First-principles data

* Cs2K2HgSb2 (space group R-3m): LDA effective mass of electrons 0.26 m0
* Mg2HgZnSe3S (space group Cm): PBEsol effective mass of electrons 0.13 m0
* Ca4S3OCl4 (space group #5): rev-vdW-DF2 (remark: doubtful) effective mass of electrons 0.36 m0
* SrThBr6 (space group #51): HSE06+D3(BJ) effective mass of electrons 1.75 m0
* HgMg2ZnTe4 (space group #25): PBEsol effective mass of electrons 0.10 m0
* PbCdI4 (space group #12): rVV10 effective mass of electrons 0.37 m0
* Ba3SrBi4O10 (space group #26): r2SCAN effective mass of electrons 0.56 m0
* CdZn4SeS3Te (space group #5): r2SCAN effective mass of electrons 0.15 m0
* Tl2ZnF4 (space group I4/mmm): HLE16 effective mass of electrons 0.63 m0
* gamma-trisilicon tetranitride: PBEsol effective mass of electrons 0.38 m0 [measured: Si3N4 (amorphous): electron mass = 0.5 m_e (film, approximate value)]
* BiSb3Te6 (space group #6), nanosheet, thickness of 2 layers: LDA effective mass of electrons 0.08 m0
* MgZn3SeTe3 (space group #25): HSEsol effective mass of electrons 0.14 m0